Within r2SCAN+D3(BJ), Cd$_2$BiSbO$_6$ (R$\bar{3}$) is found to have a static dielectric constant of 44.1. AcKSe$_2$ (R$\bar{3}$m) (-3% biaxial strain in the (0001) plane, other dimensions held) was studied in PBEsol, where its static dielectric constant equals 11.2. Within r2SCAN, ZrTi2Ni3Si3 (P3m1) (remark: doubtful) is found to have a static dielectric constant of 25.3. Within PBEsol, Ag$_2$Al$_2$S$_2$TeSe (P1) (remark: doubtful) is found to have a static dielectric constant of 9.6. Within PBEsol, lutetium pyrosilicate (Lu$_2$Si$_2$O$_7$) (C2/m) is found to have a static dielectric constant of 9.0. Within PBEsol, Sc2InGaN4 (C2/m) is found to have a static dielectric constant of 54.3. Within LDA, NaGaO2 (R-3m) (+3% biaxial strain in the (0001) plane) is found to have a static dielectric constant of 12.1. strontium metaniobate (SrNb$_2$O$_6$) (C2/m) was studied in PBEsol, where its static dielectric constant equals 15.5. In the lab, SrNb2O6 (P21/c) shows a static permittivity of 20.1 (ceramic, at 6.5 GHz). Within r2SCAN, Li2InGaSe4 (I-4) (+3% uniaxial strain along [001]) is found to have a static dielectric constant of 8.3. K$_2$HgSnSe$_4$ (I$\bar{4}$2m) was studied in PBEsol, where its static dielectric constant equals 11.7. Within r2SCAN, InNbO4 (Pnc2) (-1.2% biaxial strain in the (001) plane) is found to have a static dielectric constant of 18.4. Within PBEsol, Na$_2$LiTlI$_4$ (Cmmm) (-1% biaxial strain in the (010) plane) is found to have a static dielectric constant of 12.3.